[harmonic transition-state theory on RPBE//rev-vdW-DF2] reaction Ru(dmbd)(CO)3* → Ru(CH3C(CH2)C(CH2)CH2)(CO)3* + H* on Ru(10-15), dmbd: 2,3-dimethylbutadiene (remark: it probably has a faster way to split; only an estimate, as no saddle converged): log10 of the forward rate constant in s⁻¹ at 200 °C = 3.9, log10 of the forward rate constant in s⁻¹ at 300 °C = 5.6, log10 of the forward rate constant in s⁻¹ at 400 °C = 6.8, log10 of the reverse rate coefficient in s⁻¹ per surface site at 300 °C, for unit coverages of the reacting species = 0.4, log10 of the reactive sticking probability at 300 °C = -3.2
[harmonic transition-state theory on rev-vdW-DF2] SiFI* → SiF* + I* on the Si-terminated NiSi2(111) surface (remark: this method missed its lab check on barriers; no saddle, as the path falls straight to the products): log10 of the forward rate constant in s⁻¹ at 200 °C = 12.7, log10 of the forward rate constant in s⁻¹ at 300 °C = 12.6, log10 of the forward rate constant in s⁻¹ at 400 °C = 12.6, log10 of the reverse rate coefficient in s⁻¹ per surface site at 300 °C, for unit coverages of the reacting species = 11.1
[harmonic transition-state theory on optB88-vdW//rev-vdW-DF2] SiHSiH* dissociation to 2 SiH* on Mo(321) (remark: the same calculation in rev-vdW-DF2 missed its lab check on barriers): log10 of the forward rate constant in s⁻¹ at 200 °C = 8.9, log10 of the forward rate constant in s⁻¹ at 300 °C = 9.6, log10 of the forward rate constant in s⁻¹ at 400 °C = 10.1, log10 of the reverse rate coefficient in s⁻¹ per surface site at 300 °C, for unit coverages of the reacting species = 7.5
[harmonic transition-state theory on optB88-vdW//rev-vdW-DF2] the reaction SiClI* → SiI* + Cl* on Si-terminated C49-TiSi2(021) (axes a < c < b) (remark: the same calculation in rev-vdW-DF2 missed its lab check on barriers; the saddle has no imaginary mode on a rigid slab; the surface itself rearranges): log10 of the forward rate constant in s⁻¹ at 200 °C = 10.2, log10 of the forward rate constant in s⁻¹ at 300 °C = 10.6, log10 of the forward rate constant in s⁻¹ at 400 °C = 10.8, log10 of the reverse rate coefficient in s⁻¹ per surface site at 300 °C, for unit coverages of the reacting species = 5.2
[harmonic transition-state theory on rev-vdW-DF2] step Si2H6* + F* → SiH3SiH2* + HF* on Ir(111) with a preadsorbed F coverage of 11.6 nm⁻², A = 1.03 nm² (remark: this method missed its lab check on clean surfaces' barriers; a pose with a barely broken bond is lower; an adsorbate has partly split; an adsorbed state may be short-lived; it may split as it lands; only an estimate, as no saddle converged; may be too fast, as any rise to the separated fragments isn't counted): log₁₀(k1/s⁻¹), forward step, per site with θ = 1 for each adsorbed reactant, T = 200 °C = 8.5, log₁₀(k1/s⁻¹), forward step, per site with θ = 1 for each adsorbed reactant, T = 300 °C = 9.3, log₁₀(k1/s⁻¹), forward step, per site with θ = 1 for each adsorbed reactant, T = 400 °C = 9.8
[harmonic transition-state theory on optB88-vdW//rev-vdW-DF2] the reaction Ta(C2H5)(CH3)3Cl* → Ta(C2H4)(CH3)3Cl* + H* on Al-terminated Al3Ta(110) (remark: the same calculation in rev-vdW-DF2 missed its lab check on barriers; the barrier may be far too high, as the path may not begin at the reactant's lowest pose; further bonds break past the saddle): log10 of the forward rate constant in s⁻¹ at 200 °C = 4.4, log10 of the forward rate constant in s⁻¹ at 300 °C = 5.8, log10 of the forward rate constant in s⁻¹ at 400 °C = 6.9, log10 of the reverse rate coefficient in s⁻¹ per surface site at 300 °C, for unit coverages of the reacting species = 8.3
[harmonic transition-state theory on r2SCAN+rVV10//rev-vdW-DF2] conversion of adsorbed NH3 and adsorbed fluorine into adsorbed NH2 and adsorbed HF on Al/Ni-terminated NiAl(110) (remark: the same calculation in rev-vdW-DF2 missed its lab check on barriers): log₁₀(k1/s⁻¹), forward step, per site with θ = 1 for each adsorbed reactant, T = 200 °C = -1.8, log₁₀(k1/s⁻¹), forward step, per site with θ = 1 for each adsorbed reactant, T = 300 °C = 0.4, log₁₀(k1/s⁻¹), forward step, per site with θ = 1 for each adsorbed reactant, T = 400 °C = 2.0, log10 of the reverse rate coefficient in s⁻¹ per surface site at 300 °C, for unit coverages of the reacting species = 10.9
[harmonic transition-state theory on optB88-vdW//rev-vdW-DF2] reaction Rh(hfac)(CO)2* + O* → Rh(CO)2* + CF3C(O)2CHC(CF3)O* on Rh(211), hfac: hexafluoroacetylacetonate (remark: the same calculation in rev-vdW-DF2 missed its lab check on barriers; the path may rise further; the barrier may be too low, as DFT didn't follow the whole path; a much lower path may exist; only an estimate, as no saddle converged): log₁₀(k1/s⁻¹), forward step, per site with θ = 1 for each adsorbed reactant, T = 200 °C = -2.0, log₁₀(k1/s⁻¹), forward step, per site with θ = 1 for each adsorbed reactant, T = 300 °C = 0.4, log₁₀(k1/s⁻¹), forward step, per site with θ = 1 for each adsorbed reactant, T = 400 °C = 2.2, log10 of the reverse rate coefficient in s⁻¹ per surface site at 300 °C, for unit coverages of the reacting species = 7.1
[harmonic transition-state theory on RPBE//rev-vdW-DF2] *AlCl3 + *CoCl2 → *AlCl4 + *CoCl on the mixed Al/Co-terminated CoAl(110) surface (remark: may include the slab's own magnetism; only an estimate, as no saddle converged): log₁₀(k1/s⁻¹), forward step, per site with θ = 1 for each adsorbed reactant, T = 200 °C = 0.8, log₁₀(k1/s⁻¹), forward step, per site with θ = 1 for each adsorbed reactant, T = 300 °C = 2.8, log₁₀(k1/s⁻¹), forward step, per site with θ = 1 for each adsorbed reactant, T = 400 °C = 4.2
[harmonic transition-state theory on r2SCAN+rVV10//rev-vdW-DF2] elementary step Ta(CH3)Cl* → Ta(CH3)* + Cl* on the N-terminated (10-11) surface of ε-phase TaN (remark: the same calculation in rev-vdW-DF2 missed its lab check on barriers): log10 of the forward rate constant in s⁻¹ at 200 °C = 8.1, log10 of the forward rate constant in s⁻¹ at 300 °C = 9.1, log10 of the forward rate constant in s⁻¹ at 400 °C = 9.8, log10 of the reverse rate coefficient in s⁻¹ per surface site at 300 °C, for unit coverages of the reacting species = 8.1
[harmonic transition-state theory on rev-vdW-DF2] reaction AlH3(N(CH3)3)* → AlH2(N(CH3)3)* + H* on Al-terminated RuAl(100) precovered with 2.5 acac per nm², 1.61 nm² cell, acac: acetylacetonate (remark: this method missed its lab check on clean surfaces' barriers; may be too fast, as any rise to the separated fragments isn't counted): log10 of the forward rate constant in s⁻¹ at 200 °C = 2.9, log10 of the forward rate constant in s⁻¹ at 300 °C = 4.7, log10 of the forward rate constant in s⁻¹ at 400 °C = 6.0, decadic logarithm of the reactive sticking coefficient at 300 °C in the absence of blocking by the layer = -0.1
[harmonic transition-state theory on optB88-vdW//rev-vdW-DF2] cyclo[CH2CH2CH2CHCHCH]* → chd* + H* on Cu(111), chd: 1,3-cyclohexadiene (remark: the same calculation in rev-vdW-DF2 missed its lab check on barriers): log10 of the forward rate constant in s⁻¹ at 200 °C = 5.1, log10 of the forward rate constant in s⁻¹ at 300 °C = 6.6, log10 of the forward rate constant in s⁻¹ at 400 °C = 7.7, log10 of the reverse rate coefficient in s⁻¹ per surface site at 300 °C, for unit coverages of the reacting species = 7.3
[harmonic transition-state theory on r2SCAN+rVV10//rev-vdW-DF2] reaction Al(hfac)Cl2* → AlCl2* + hfac* on Al-terminated θ-CuAl2(001), hfac: hexafluoroacetylacetonate (remark: the same calculation in rev-vdW-DF2 missed its lab check on barriers; DFT didn't follow the whole path): log10 of the forward rate constant in s⁻¹ at 200 °C = 3.6, log10 of the forward rate constant in s⁻¹ at 300 °C = 5.4, log10 of the forward rate constant in s⁻¹ at 400 °C = 6.6, log10 of the reactive sticking probability at 300 °C = 0.0
[harmonic transition-state theory on r2SCAN+rVV10//rev-vdW-DF2] reaction W(CH3NCH2)(N(CH3)2)* → W(N(CH3)2)* + CH3NCH2* on W(110) (remark: the same calculation in rev-vdW-DF2 missed its lab check on barriers): log10 of the forward rate constant in s⁻¹ at 200 °C = -0.4, log10 of the forward rate constant in s⁻¹ at 300 °C = 2.0, log10 of the forward rate constant in s⁻¹ at 400 °C = 3.7, log10 of the reverse rate coefficient in s⁻¹ per surface site at 300 °C, for unit coverages of the reacting species = 7.2
[harmonic transition-state theory on rev-vdW-DF2] reaction MoOCl4* + SiCl3* → MoOCl3* + SiCl4* on Si-terminated hexagonal MoSi2(10-11) (remark: this method missed its lab check on barriers; further bonds break past the saddle): log₁₀(k1/s⁻¹), forward step, per site with θ = 1 for each adsorbed reactant, T = 200 °C = 4.2, log₁₀(k1/s⁻¹), forward step, per site with θ = 1 for each adsorbed reactant, T = 300 °C = 5.8, log₁₀(k1/s⁻¹), forward step, per site with θ = 1 for each adsorbed reactant, T = 400 °C = 6.9, log10 of the reverse rate coefficient in s⁻¹ per surface site at 300 °C, for unit coverages of the reacting species = 4.6
[harmonic transition-state theory on rev-vdW-DF2] the reaction CH3CH2CH3* → CH3CH2CH2* + H* on Si-terminated Mo3Si(110) (remark: this method missed its lab check on barriers; the barrier may be too low, as DFT didn't follow the whole path): log10 of the forward rate constant in s⁻¹ at 200 °C = 0.8, log10 of the forward rate constant in s⁻¹ at 300 °C = 2.7, log10 of the forward rate constant in s⁻¹ at 400 °C = 4.0, log10 of the reverse rate coefficient in s⁻¹ per surface site at 300 °C, for unit coverages of the reacting species = 5.1, log10 of the reactive sticking probability at 300 °C = -9.6